Relaxed structures from a DFT study of Gd on Al's site in ScAl7N8 (Cm)

They can include metastable forms and reference structures, such as a clean host or a free molecule. Learned potentials proposed many of the starting structures, and made any amorphous part.

A periodic cell (Al55GdN64Sc8), relaxed in r2SCAN:
128
Lattice="-10.0372 -6.3218 -0.0035 10.0372 -6.3218 0.0035 0.0141 -6.3218 10.9645" pbc="T T T"
Sc 0.005 -12.644 0.009
Sc -5.006 -9.487 0
Al 0.035 -9.483 0.028
N 1.979 -9.487 0.015
N -7.957 -6.322 0.003
Al -4.966 -6.322 0.025
N -3.015 -6.321 0.021
Sc -0.023 -6.322 0.003
Al 5.039 -6.322 0.032
N 7.004 -6.322 0.026
Sc -5.006 -3.156 0
Al 0.035 -3.161 0.028
N 1.979 -3.156 0.015
Al 2.581 -11.072 0.936
Al -2.461 -10.997 0.891
Al 7.576 -7.968 0.894
Al -7.456 -7.894 0.933
Al -2.461 -7.912 0.95
Al 2.53 -7.888 0.934
Al 2.53 -4.755 0.934
Al -2.461 -4.731 0.95
N -0.576 -10.971 0.999
N -0.573 -8 1
N -5.576 -7.811 0.981
N 4.396 -7.81 0.963
N -5.576 -4.833 0.981
N 4.396 -4.834 0.963
N -0.573 -4.644 1.001
N -0.576 -1.672 0.999
N -3.18 -10.829 2.602
N 6.857 -8.137 2.605
Al -5.034 -11.022 2.71
Al 0.117 -11.018 2.736
N 1.997 -11.026 2.74
Al -9.92 -7.948 2.732
N -8.041 -7.941 2.736
Al 5.004 -7.944 2.713
Al -4.991 -7.87 2.753
Al 0.05 -7.915 2.757
N 1.962 -7.91 2.764
N -3.08 -7.843 2.757
Al -4.991 -4.774 2.752
N -3.08 -4.801 2.756
Al 0.05 -4.729 2.757
N 1.962 -4.734 2.764
N -0.616 -9.487 3.538
N -5.66 -6.322 3.549
N 4.484 -6.322 3.538
N -0.616 -3.158 3.538
Gd -2.478 -12.644 3.642
Al 2.484 -12.644 3.646
Al 7.528 -9.552 3.618
Al -2.51 -9.414 3.615
Al 2.557 -6.322 3.635
N -0.234 -12.644 3.68
Al -7.447 -9.483 3.668
N -5.55 -9.462 3.68
Al 2.59 -9.483 3.672
N 4.487 -9.504 3.683
Al -2.427 -6.322 3.665
N -0.506 -6.322 3.674
N 2.059 -12.644 5.538
Sc 5.008 -12.644 5.483
N -7.978 -9.472 5.486
Al -4.966 -9.482 5.514
N -3.006 -9.489 5.495
Sc -0.013 -9.493 5.482
N 2.059 -9.494 5.489
Al 5.071 -9.484 5.517
N 7.031 -9.476 5.499
Sc 10.024 -9.473 5.486
N -2.947 -6.321 5.484
Al 0.064 -6.322 5.513
N 2.035 -6.322 5.5
Sc 4.923 -6.322 5.55
Al 0.133 -12.644 5.551
N -3.083 -12.643 5.742
Al 2.586 -14.248 6.446
Al 7.585 -11.085 6.433
Al -7.49 -11.029 6.44
Al 2.586 -11.04 6.446
Al -2.452 -7.88 6.429
Al 2.547 -7.937 6.443
Al -2.47 -14.217 6.496
N -0.577 -14.118 6.477
N -0.577 -11.168 6.476
Al -2.47 -11.069 6.496
N 4.464 -10.965 6.483
N -5.615 -10.934 6.497
N -5.573 -8 6.479
N 4.422 -8.031 6.5
N -0.563 -7.806 6.471
N -0.563 -4.837 6.471
Al -4.978 -14.252 8.245
Al 0.046 -14.205 8.236
N 1.952 -14.21 8.245
Al -9.993 -11.085 8.232
N -8.089 -11.079 8.247
Al 0.046 -11.082 8.235
N 1.952 -11.078 8.245
Al -4.978 -11.035 8.245
Al 5.065 -11.044 8.242
N 6.975 -11.05 8.243
Al -4.972 -7.921 8.238
N -3.062 -7.915 8.239
Al 0.044 -7.88 8.235
N -3.074 -14.256 8.281
N -3.074 -11.031 8.281
N 1.948 -7.887 8.251
N -0.618 -12.643 9.026
N -5.639 -9.477 9.042
N 4.399 -9.489 9.045
N -0.614 -6.322 9.04
Al -2.414 -15.805 9.134
N -0.5 -15.807 9.141
Al 2.518 -15.802 9.132
Al -7.44 -12.644 9.142
N -5.522 -12.644 9.144
Al -2.503 -12.643 9.131
Al 2.592 -12.644 9.143
N 4.51 -12.643 9.148
Al 7.541 -12.643 9.127
Al -2.414 -9.481 9.134
N -0.501 -9.48 9.141
Al 2.517 -9.485 9.132
N -2.922 -15.774 10.926
N -2.922 -9.513 10.926
N 2.056 -12.644 10.957

A periodic cell (Al55GdN64Sc8, charge -1, atomic moments summing to 0.5 μB), relaxed in r2SCAN:
128
Lattice="-10.0372 -6.3218 -0.0035 10.0372 -6.3218 0.0035 0.0141 -6.3218 10.9645" pbc="T T T"
Sc -4.996 -9.499 0.016
Al 0.04 -9.483 0.023
N 1.98 -9.489 0.012
Sc -10.028 -6.325 -0.002
N -7.956 -6.324 -0.003
Al -4.966 -6.325 0.021
N -3.016 -6.317 0.016
Sc -0.023 -6.317 -0.001
Al 5.038 -6.317 0.041
N 7.005 -6.32 0.02
Al 0.037 -3.155 0.033
N 1.981 -3.156 0.018
Al 2.576 -11.075 0.936
Al -2.448 -10.992 0.868
Al 7.571 -7.957 0.91
Al -7.462 -7.892 0.937
Al -2.464 -7.91 0.941
Al 2.531 -7.89 0.928
N 4.394 -7.82 0.946
Al 2.543 -4.756 0.943
Al -2.464 -4.728 0.946
N -0.564 -10.971 0.984
N -0.577 -7.997 0.989
N -5.582 -7.809 0.976
N -5.581 -4.837 0.979
N 4.402 -4.837 0.99
N -0.578 -4.64 0.997
N -0.582 -1.668 0.997
N -3.165 -10.779 2.539
N 6.846 -8.129 2.613
Al 0.091 -11.025 2.74
N 1.979 -11.029 2.738
Al 4.988 -7.959 2.704
Al -9.963 -7.919 2.745
N -8.074 -7.929 2.735
Al -4.995 -7.867 2.746
Al 0.04 -7.916 2.748
N -3.081 -7.827 2.749
Al -5.007 -11.03 2.782
N 1.942 -7.923 2.752
Al -4.993 -4.773 2.751
N -3.08 -4.796 2.754
Al 0.042 -4.721 2.753
N 1.946 -4.731 2.762
N -0.618 -9.479 3.533
N 4.422 -6.369 3.487
N -5.664 -6.318 3.542
N -0.626 -3.154 3.536
Al 2.48 -12.643 3.643
Al 7.521 -9.54 3.619
Al -2.512 -9.406 3.603
Al 2.541 -6.334 3.624
Gd -2.587 -12.586 3.68
N -0.292 -12.625 3.694
Al -7.461 -9.474 3.662
Al 2.581 -9.487 3.67
N 4.478 -9.516 3.68
N -5.579 -9.429 3.661
Al -2.43 -6.316 3.665
N -0.51 -6.319 3.668
Sc -5.061 -12.556 5.494
Al 0.113 -12.645 5.55
N 2.055 -12.648 5.533
N -7.991 -9.478 5.481
Al -4.933 -9.546 5.475
N -2.962 -9.48 5.497
Sc -0.025 -9.488 5.481
N 2.055 -9.488 5.489
Al 5.071 -9.469 5.518
N 7.036 -9.487 5.5
Sc 10.018 -9.481 5.482
Sc -5.032 -6.334 5.475
N -2.947 -6.323 5.484
Al 0.066 -6.321 5.509
N 2.022 -6.319 5.492
N -3.019 -12.681 5.834
Al 2.597 -14.259 6.435
Al 7.584 -11.089 6.43
Al -7.494 -11.033 6.439
Al 2.585 -11.04 6.439
Al -2.443 -7.879 6.429
Al 2.579 -7.925 6.429
Al -2.448 -14.247 6.521
N -0.551 -14.137 6.487
N -0.555 -11.161 6.489
Al -2.454 -11.076 6.506
N 4.466 -10.968 6.479
N -5.641 -10.924 6.53
N -5.557 -8.027 6.46
N 4.447 -8.009 6.48
N -0.555 -7.797 6.477
N -0.565 -4.843 6.475
Al -4.968 -14.25 8.225
Al 0.065 -14.208 8.238
N 1.97 -14.212 8.244
Al -9.993 -11.087 8.233
N -8.094 -11.081 8.25
Al 0.061 -11.08 8.241
N 1.965 -11.075 8.248
N 6.981 -11.055 8.241
Al -4.973 -11.036 8.248
Al 5.068 -11.041 8.239
Al -4.968 -7.929 8.225
N -3.056 -7.916 8.238
Al 0.059 -7.88 8.233
N 1.962 -7.886 8.244
N -3.065 -14.269 8.297
N -3.066 -11.023 8.293
N -0.61 -12.645 9.025
N -5.633 -9.476 9.046
N 4.41 -9.486 9.05
N -0.613 -6.325 9.035
Al -2.409 -15.809 9.132
N -0.493 -15.808 9.14
Al 2.526 -15.807 9.13
Al -7.431 -12.644 9.137
N -5.516 -12.645 9.145
Al -2.498 -12.646 9.124
Al 2.602 -12.644 9.143
N 4.517 -12.644 9.143
Al 7.54 -12.648 9.127
Al -2.407 -9.477 9.138
N -0.491 -9.477 9.145
Al 2.532 -9.481 9.134
N -2.912 -15.769 10.91
N -2.914 -9.503 10.929
N 2.056 -12.642 10.956
Sc -4.982 -9.483 10.961

A periodic cell (Al27GdN32Sc4), relaxed in HSE06 with forces of up to 0.21 eV/Å left:
64
Lattice="-5.0116 6.3218 5.4805 5.0116 6.3218 -5.4805 -5.0257 6.3218 -5.484" pbc="T T T"
Al 0.109 11.021 -8.232
Al -2.532 9.414 -7.351
N -0.638 9.504 -7.416
Gd -2.494 12.645 -7.327
N -0.229 12.644 -7.29
Al 0.029 6.322 -5.461
Sc 4.985 6.323 -5.478
Al -4.991 9.484 -5.457
N -3.04 9.501 -5.48
Sc -0.02 9.502 -5.488
N 2.042 9.531 -5.524
Al -4.99 15.804 -5.457
N -3.039 15.788 -5.48
N 1.986 6.322 -5.446
N -3.111 12.644 -5.205
Al -2.473 7.89 -4.58
Al 2.54 7.983 -4.597
N -0.611 7.818 -4.546
N -5.604 7.992 -4.488
N -5.616 10.937 -4.468
Al -2.493 11.068 -4.46
N -0.591 11.169 -4.494
Al -2.493 14.219 -4.461
N -5.617 14.352 -4.469
N -5.604 17.296 -4.489
N 1.826 4.497 -2.887
N 1.825 8.149 -2.887
N -3.01 4.711 -2.764
Al -0.03 4.7 -2.781
Al -4.903 7.946 -2.751
N -3.01 7.933 -2.764
Al -0.03 7.945 -2.782
Al -4.99 11.036 -2.721
N -3.09 11.03 -2.667
Al 0.021 11.098 -2.728
Al -4.99 14.252 -2.721
N -3.09 14.259 -2.668
N -0.543 6.323 -1.956
Al -2.496 6.322 -1.867
N -5.65 9.464 -1.935
Al -7.543 9.552 -1.87
N -0.646 12.644 -1.923
N -0.536 3.133 -1.813
Al -2.427 3.168 -1.825
Al -2.427 9.476 -1.826
N -0.536 9.512 -1.812
Al -7.456 12.644 -1.827
N -5.539 12.644 -1.829
Al -2.526 12.645 -1.829
N -2.934 6.323 0.026
N -2.968 9.435 -0.045
Sc -5.031 9.465 -0.007
N -8 12.645 -0.017
Al -4.882 6.323 0.061
Sc -0.117 6.323 0.061
Al -2.472 10.983 0.883
Al -7.484 11.078 0.9
N -5.623 11.148 0.934
Al -2.458 4.715 0.959
N -5.603 7.798 0.986
Al -2.458 7.93 0.959
N -3.084 4.804 2.753
N -3.085 7.841 2.753
Al -4.991 7.869 2.752

A periodic cell (Al27GdN32Sc4, charge -1, net moment 1 μB), relaxed in HSE06 with forces of up to 0.29 eV/Å left:
64
Lattice="-5.0116 6.3218 5.4805 5.0116 6.3218 -5.4805 -5.0257 6.3218 -5.484" pbc="T T T"
Al 0.06 11.031 -8.227
N -0.638 9.504 -7.388
Al -2.526 9.426 -7.338
Gd -2.618 12.709 -7.277
N -0.305 12.658 -7.293
Al -4.985 9.504 -5.461
N -3.034 9.488 -5.47
Sc 0.005 9.483 -5.463
N 2.065 9.549 -5.546
Al -4.958 15.748 -5.484
N -2.999 15.795 -5.48
Al 0.034 6.325 -5.443
N 1.995 6.32 -5.449
N -3.05 12.595 -5.119
Al -2.467 7.884 -4.564
Al 2.564 7.994 -4.63
N -0.608 7.813 -4.517
N -5.587 7.991 -4.514
N -5.595 10.966 -4.494
N -0.564 11.151 -4.489
Al -2.481 14.202 -4.46
N -5.597 17.273 -4.505
Al -2.467 11.035 -4.433
N -5.651 14.363 -4.432
N 1.842 8.195 -2.958
N 1.831 4.51 -2.872
N -3.054 4.706 -2.774
Al -0.033 4.69 -2.791
Al -4.928 7.94 -2.757
N -3.035 7.929 -2.756
Al -0.003 7.929 -2.713
Al -4.987 11.048 -2.746
Al 0.029 11.098 -2.728
Al -4.996 14.257 -2.71
N -3.093 14.261 -2.666
N -3.094 11.018 -2.648
N -0.614 6.272 -2.001
N -5.65 9.474 -1.955
Al -2.52 6.308 -1.875
Al -7.54 9.555 -1.889
N -0.646 12.645 -1.927
N -0.539 3.13 -1.823
Al -2.433 3.178 -1.843
Al -2.438 9.47 -1.815
N -0.555 9.532 -1.821
N -5.531 12.648 -1.816
Al -2.527 12.639 -1.834
Al -7.446 12.65 -1.819
Al -4.911 6.318 0.046
N -2.959 6.33 0.022
Sc -0.064 6.414 0.001
N -2.989 9.433 -0.036
Sc -5.051 9.46 -0.023
N -7.996 12.643 -0.013
Sc -0.023 12.628 -0.002
Al -2.433 4.734 0.946
Al -2.464 10.975 0.893
Al -7.482 11.079 0.906
N -5.617 11.141 0.926
N -5.588 7.8 0.995
Al -2.479 7.929 0.97
N -3.074 4.82 2.752
N -3.088 7.846 2.774
Al -4.988 7.871 2.758

A periodic cell (Al27GdN32Sc4, charge -2, net moment 2 μB), relaxed in HSE06:
64
Lattice="-5.0116 6.3218 5.4805 5.0116 6.3218 -5.4805 -5.0257 6.3218 -5.484" pbc="T T T"
Al 0.041 11.035 -8.233
Al -2.521 9.428 -7.357
N -0.636 9.491 -7.412
Gd -2.707 12.644 -7.262
N -0.325 12.644 -7.291
N 2.004 6.323 -5.461
N -2.998 9.489 -5.472
Sc -0.01 9.489 -5.483
N 2.049 9.549 -5.534
Al -4.952 9.554 -5.486
Al -4.952 15.734 -5.486
N -2.998 15.8 -5.472
Al 0.042 6.323 -5.433
N -2.991 12.644 -5.039
Al -2.466 7.885 -4.562
Al 2.571 7.997 -4.619
N -0.604 7.819 -4.532
N -5.578 8.015 -4.529
N -5.625 10.95 -4.46
N -0.55 11.146 -4.478
N -5.626 14.338 -4.46
N -5.578 17.273 -4.529
Al -2.455 11.057 -4.432
Al -2.455 14.232 -4.432
N 1.844 4.455 -2.948
N 1.844 8.19 -2.948
N -3.072 4.709 -2.77
Al -4.97 7.932 -2.753
N -3.072 7.936 -2.77
Al -0.007 4.709 -2.731
Al -0.007 7.935 -2.731
Al -4.986 11.044 -2.736
Al 0.037 11.093 -2.721
Al -4.986 14.245 -2.736
N -3.091 11.009 -2.644
N -3.091 14.28 -2.644
N -0.684 6.323 -2.051
Al -2.551 6.323 -1.877
Al -7.533 9.539 -1.877
N -5.648 9.476 -1.932
N -0.643 12.644 -1.933
N -0.555 3.117 -1.827
Al -2.441 3.189 -1.828
Al -2.441 9.456 -1.828
N -0.555 9.528 -1.827
Al -7.437 12.644 -1.812
N -5.525 12.644 -1.809
Al -2.526 12.644 -1.85
N -2.963 9.418 -0.053
Al -4.941 6.322 0.041
N -2.984 6.322 0.025
Sc -0.03 6.322 -0.043
Sc -5.022 9.478 -0.002
N -7.993 12.644 -0.009
Sc -0.022 12.644 -0.003
Al -2.441 10.97 0.862
Al -7.477 11.083 0.919
N -5.616 11.148 0.948
Al -2.453 4.735 0.957
N -5.561 7.821 1.002
Al -2.453 7.91 0.956
N -3.073 4.813 2.772
N -3.073 7.832 2.772
Al -4.974 7.874 2.759

A periodic cell (Al27GdN32Sc4, charge +1, net moment 1 μB), relaxed in HSE06 with forces of up to 0.24 eV/Å left:
64
Lattice="-5.0116 6.3218 5.4805 5.0116 6.3218 -5.4805 -5.0257 6.3218 -5.484" pbc="T T T"
Al 0.12 11.035 -8.223
N -0.637 9.519 -7.408
Gd -2.532 12.571 -7.381
Al -2.499 9.343 -7.296
N -0.285 12.65 -7.289
N -2.973 6.333 -5.492
Al 0.026 6.338 -5.457
N -3.036 9.509 -5.474
Sc -0.009 9.513 -5.473
N 2.051 9.53 -5.514
Al -4.982 15.81 -5.452
N -3.037 15.804 -5.473
N 1.987 6.328 -5.433
Al -4.991 9.493 -5.445
N -3.075 12.655 -5.271
Al -2.465 7.893 -4.56
Al 2.555 7.99 -4.585
N -0.599 7.831 -4.528
N -5.597 7.999 -4.487
N -5.608 10.955 -4.47
Al -2.478 11.086 -4.466
N -0.585 11.174 -4.485
Al -2.484 14.228 -4.48
N -5.615 14.36 -4.464
N -5.602 17.309 -4.477
N 1.766 4.365 -2.959
N -2.998 4.722 -2.752
Al -0.148 4.709 -2.768
N -3.019 7.935 -2.752
Al -0.02 7.958 -2.766
N 1.855 8.115 -2.849
Al -4.919 7.95 -2.742
Al -4.988 11.047 -2.718
N -3.087 11.046 -2.676
Al 0.025 11.103 -2.72
Al -4.986 14.259 -2.719
N -3.088 14.26 -2.68
Al -2.498 6.336 -1.852
N -0.528 6.33 -1.942
N -5.643 9.478 -1.931
Al -7.532 9.55 -1.858
N -0.645 12.648 -1.913
N -0.535 3.135 -1.808
Al -2.437 3.16 -1.819
Al -2.429 9.485 -1.839
N -0.535 9.516 -1.804
Al -7.446 12.634 -1.821
N -5.533 12.657 -1.823
Al -2.522 12.654 -1.832
Sc -0.009 0.016 0.005
N -2.944 6.326 0.026
N -2.97 9.432 -0.043
Sc -5.039 9.466 -0.009
Al -4.901 6.329 0.058
Sc -0.098 6.337 0.071
Al -2.435 10.991 0.795
Al -7.49 11.084 0.901
N -5.619 11.156 0.937
Al -2.454 4.724 0.964
N -5.6 7.807 0.991
Al -2.455 7.921 0.955
N -3.081 4.8 2.759
N -3.09 7.842 2.751
Al -5.001 7.865 2.753

A periodic cell (Al27GdN32Sc4, charge +2), relaxed in HSE06 with forces of up to 0.24 eV/Å left:
64
Lattice="-5.0116 6.3218 5.4805 5.0116 6.3218 -5.4805 -5.0257 6.3218 -5.484" pbc="T T T"
Al 0.109 10.998 -8.225
N -0.65 9.496 -7.408
Al -2.52 9.447 -7.198
Gd -2.154 13.139 -7.132
N -3.407 11.801 -6.009
Sc -4.994 6.337 -5.489
Al 0.039 6.306 -5.464
N 1.985 6.344 -5.49
Sc -0.015 9.476 -5.476
N 2.029 9.542 -5.521
Al -4.995 15.806 -5.474
N -3.029 15.788 -5.521
N -3.052 9.269 -5.407
Al -4.985 9.457 -5.444
Al 2.522 7.996 -4.594
Al -2.529 10.878 -4.588
Al -2.41 7.789 -4.539
N -0.57 7.782 -4.549
N -5.633 7.957 -4.473
N -5.654 10.891 -4.452
N -0.644 11.174 -4.53
N -5.527 14.324 -4.497
N -5.618 17.312 -4.48
Al -2.418 14.562 -4.296
N 1.771 8.213 -2.909
N -3.013 4.65 -2.802
Al -0.068 7.932 -2.765
Al -4.815 7.999 -2.808
N -2.98 7.985 -2.761
N -3.102 11.067 -2.77
Al -5.013 11.038 -2.736
Al -0.015 11.122 -2.75
Al -5.015 14.247 -2.716
N -3.111 14.257 -2.667
Al -0.054 4.801 -2.629
N 1.776 4.863 -1.998
N -0.763 6.377 -1.974
Al -2.677 6.333 -1.861
N -5.677 9.438 -1.926
Al -2.41 9.513 -1.866
Al -7.58 9.651 -1.93
Al -2.51 12.649 -1.884
N -0.64 12.672 -1.928
N -0.545 3.135 -1.815
Al -2.425 3.191 -1.783
N -4.987 6.332 -1.809
N -0.538 9.552 -1.811
N -5.544 12.636 -1.83
Al -7.455 12.694 -1.838
Sc -0.25 6.246 -0.037
Sc -4.986 9.451 -0.024
N -2.93 9.482 -0.018
N -7.948 12.583 -0.015
Al -4.794 6.278 0.094
N -2.893 6.347 0.093
Al -2.378 11.08 0.669
N -5.685 7.755 0.927
Al -7.397 11.094 0.925
Al -2.469 4.707 0.979
Al -2.385 7.961 0.979
N -5.495 11.105 1.007
N -3.124 4.88 2.742
N -3.083 7.954 2.742
Al -4.985 7.891 2.759

A periodic cell (Al27GdN32Sc4, charge -4), relaxed in HSE06:
64
Lattice="-5.0116 6.3218 5.4805 5.0116 6.3218 -5.4805 -5.0257 6.3218 -5.484" pbc="T T T"
Al 0.005 10.999 -8.278
Al -2.516 9.434 -7.357
N -0.631 9.472 -7.4
N -0.334 12.635 -7.332
Gd -2.725 12.636 -7.246
N 2.021 9.556 -5.561
Al -4.893 9.719 -5.589
Al -4.893 15.551 -5.59
N -2.968 6.314 -5.469
N -2.919 9.451 -5.454
Sc -0.04 9.458 -5.456
N -2.917 15.821 -5.454
Al 0.067 6.314 -5.372
N -2.957 12.636 -5.046
Al 2.615 8.016 -4.668
N -5.541 8.053 -4.594
N -5.541 17.218 -4.594
N -0.567 7.798 -4.465
Al -2.43 7.86 -4.528
N -0.548 11.148 -4.493
N -5.682 10.973 -4.415
Al -2.461 11.042 -4.447
Al -2.46 14.229 -4.447
N -5.682 14.299 -4.414
N 1.911 4.436 -3.006
N 1.91 8.192 -3.007
N -3.123 4.689 -2.778
N -3.124 7.939 -2.778
Al -5.006 7.951 -2.797
N -3.124 11.014 -2.661
Al -5.013 11.054 -2.73
Al 0.02 11.098 -2.735
Al -5.013 14.217 -2.73
N -3.123 14.257 -2.661
Al 0.049 4.699 -2.573
Al 0.049 7.929 -2.573
N -0.83 6.314 -2.072
N -0.615 3.042 -1.88
Al -2.473 3.175 -1.855
Al -2.646 6.314 -1.881
Al -7.528 9.516 -1.877
N -5.643 9.477 -1.92
Al -2.474 9.452 -1.854
N -0.616 9.586 -1.881
Al -2.536 12.636 -1.867
N -0.657 12.636 -1.944
Al -7.44 12.635 -1.791
N -5.532 12.635 -1.758
Sc -0.052 6.314 -0.157
N -2.992 9.394 -0.081
Al -4.969 6.314 0.015
N -3.039 6.314 0.032
Sc -5.053 9.491 0.024
N -2.98 12.636 0
Sc -0.014 12.635 -0.014
Al -2.397 10.933 0.813
Al -2.482 4.73 0.962
N -5.559 7.801 0.988
Al -2.482 7.898 0.962
Al -7.441 11.089 0.953
N -5.577 11.151 1.016
Al -4.991 7.851 2.746
N -3.093 4.808 2.793
N -3.093 7.82 2.793

A periodic cell (Al27GdN32Sc4, charge -3, net moment 1 μB), relaxed in HSE06:
64
Lattice="-5.0116 6.3218 5.4805 5.0116 6.3218 -5.4805 -5.0257 6.3218 -5.484" pbc="T T T"
Al 0.015 11.007 -8.255
N -0.639 9.479 -7.383
Al -2.521 9.43 -7.349
N -0.337 12.638 -7.314
Gd -2.732 12.682 -7.255
N 2.053 9.548 -5.559
Al -4.896 15.576 -5.582
N -2.994 9.474 -5.465
Al -4.95 9.562 -5.498
N -2.925 15.818 -5.47
Al 0.052 6.325 -5.403
Sc -0.002 9.46 -5.448
N -2.98 12.621 -5.037
Al 2.594 7.992 -4.66
N -5.56 7.998 -4.564
N -5.565 17.208 -4.561
N -0.591 7.805 -4.476
Al -2.45 7.873 -4.543
N -5.633 10.949 -4.467
N -0.552 11.143 -4.496
Al -2.465 14.222 -4.45
Al -2.458 11.038 -4.434
N -5.676 14.31 -4.413
N 1.883 8.21 -3.014
N 1.858 4.459 -2.949
N -3.103 4.694 -2.783
Al -4.984 7.927 -2.776
N -3.093 7.932 -2.769
Al -0.001 4.697 -2.719
N -3.115 11.013 -2.654
Al -5 11.051 -2.749
Al 0.027 11.105 -2.74
Al -5.003 14.234 -2.722
N -3.103 14.271 -2.657
Al 0.041 7.931 -2.582
N -0.757 6.264 -2.067
N -5.645 9.474 -1.953
Al -2.595 6.305 -1.883
Al -7.532 9.529 -1.894
N -0.608 9.59 -1.87
Al -2.533 12.636 -1.862
N -0.652 12.649 -1.942
N -0.565 3.103 -1.839
Al -2.45 3.187 -1.849
Al -2.467 9.461 -1.836
Al -7.44 12.643 -1.805
N -5.531 12.638 -1.785
Sc -0.039 6.364 -0.096
N -2.999 9.403 -0.06
Al -4.958 6.313 0.021
N -3.012 6.315 0.024
Sc -5.062 9.474 -0.012
N -7.989 12.641 -0.003
N -2.995 12.63 0.007
Sc -0.02 12.598 -0.012
Al -2.454 4.73 0.947
Al -2.426 10.939 0.852
Al -7.463 11.088 0.928
N -5.565 7.806 0.997
Al -2.484 7.902 0.964
N -5.599 11.146 0.959
N -3.078 4.818 2.769
N -3.089 7.831 2.787
Al -4.984 7.87 2.756

A periodic cell (Al27GdN32Sc4), relaxed in DD-RSH-CAM:
64
Lattice="-5.0116 6.3218 5.4805 5.0116 6.3218 -5.4805 -5.0257 6.3218 -5.484" pbc="T T T"
Al 0.11 11.021 -8.23
Al -2.534 9.419 -7.356
N -0.639 9.504 -7.415
Gd -2.498 12.644 -7.326
N -0.235 12.644 -7.289
Al 0.027 6.323 -5.46
Sc 4.986 6.322 -5.479
Al -4.991 9.483 -5.455
N -3.039 9.5 -5.481
Sc -0.017 9.502 -5.486
N 2.047 9.531 -5.525
Al -4.991 15.806 -5.455
N -3.039 15.788 -5.481
N 1.987 6.322 -5.447
N -3.111 12.645 -5.206
Al -2.47 7.889 -4.58
Al 2.54 7.986 -4.595
N -0.612 7.818 -4.547
N -5.604 7.992 -4.487
N -5.616 10.936 -4.468
Al -2.49 11.074 -4.463
N -0.588 11.17 -4.492
Al -2.489 14.215 -4.462
N -5.616 14.353 -4.468
N -5.604 17.297 -4.486
N 1.822 4.5 -2.889
N 1.822 8.145 -2.889
N -3.011 4.708 -2.765
Al -0.031 4.7 -2.784
N -3.011 7.937 -2.765
Al -0.031 7.945 -2.784
Al -4.902 7.946 -2.75
Al -4.99 11.034 -2.722
N -3.09 11.03 -2.672
Al 0.022 11.098 -2.727
Al -4.99 14.255 -2.722
N -3.09 14.259 -2.672
N -0.55 6.322 -1.956
Al -2.508 6.323 -1.867
Al -7.546 9.548 -1.876
N -5.651 9.463 -1.934
N -0.647 12.644 -1.926
N -0.54 3.134 -1.812
Al -2.428 3.166 -1.826
Al -2.428 9.479 -1.825
N -0.54 9.511 -1.813
Al -7.456 12.644 -1.828
N -5.54 12.644 -1.831
Al -2.526 12.644 -1.831
N -2.929 6.322 0.033
N -2.965 9.435 -0.044
Sc -5.029 9.465 -0.006
N -7.998 12.644 -0.017
Al -4.878 6.322 0.061
Sc -0.116 6.322 0.06
Al -2.471 10.98 0.885
Al -7.481 11.078 0.901
N -5.624 11.149 0.934
Al -2.456 4.712 0.962
N -5.599 7.797 0.988
Al -2.456 7.933 0.962
N -3.083 4.803 2.757
N -3.083 7.842 2.757
Al -4.99 7.869 2.753

A periodic cell (Al27GdN32Sc4, charge -1, net moment 1 μB), relaxed in DD-RSH-CAM:
64
Lattice="-5.0116 6.3218 5.4805 5.0116 6.3218 -5.4805 -5.0257 6.3218 -5.484" pbc="T T T"
Al 0.063 11.027 -8.229
N -0.639 9.502 -7.388
Al -2.528 9.429 -7.34
Gd -2.598 12.705 -7.292
N -0.288 12.658 -7.292
N 1.994 6.321 -5.452
Al -4.985 9.503 -5.46
N -3.034 9.489 -5.469
Sc 0.006 9.484 -5.462
N 2.067 9.548 -5.545
Al -4.958 15.745 -5.485
N -2.996 15.796 -5.481
Al 0.032 6.326 -5.442
N -3.054 12.597 -5.119
Al -2.465 7.883 -4.563
Al 2.565 7.995 -4.628
N -0.61 7.811 -4.514
N -5.587 7.993 -4.513
N -5.598 10.965 -4.493
N -0.566 11.151 -4.486
Al -2.482 14.199 -4.457
N -5.597 17.27 -4.505
Al -2.467 11.041 -4.434
N -5.651 14.362 -4.43
N 1.839 8.2 -2.964
N 1.824 4.504 -2.877
N -3.053 4.707 -2.774
Al -0.036 4.687 -2.794
Al -4.925 7.942 -2.758
N -3.033 7.93 -2.757
Al -0.003 7.932 -2.711
Al -4.987 11.047 -2.746
N -3.094 11.016 -2.651
Al 0.029 11.1 -2.728
Al -4.996 14.258 -2.71
N -3.093 14.263 -2.664
N -0.614 6.269 -1.999
N -5.651 9.475 -1.957
Al -2.521 6.308 -1.872
Al -7.542 9.556 -1.894
N -0.648 12.645 -1.929
N -0.543 3.129 -1.823
Al -2.434 3.179 -1.84
Al -2.439 9.472 -1.812
N -0.559 9.536 -1.822
N -5.535 12.647 -1.816
Al -2.528 12.638 -1.837
Al -7.448 12.652 -1.82
N -2.96 6.329 0.026
Sc -0.066 6.412 0.007
N -2.986 9.433 -0.033
Sc -5.05 9.461 -0.023
N -7.996 12.643 -0.012
Sc -0.024 12.627 -0.001
Al -4.909 6.318 0.05
Al -2.434 4.734 0.946
Al -2.463 10.974 0.895
Al -7.481 11.08 0.906
N -5.62 11.142 0.926
N -5.59 7.799 0.996
Al -2.476 7.928 0.971
N -3.074 4.821 2.753
N -3.088 7.848 2.774
Al -4.988 7.869 2.758
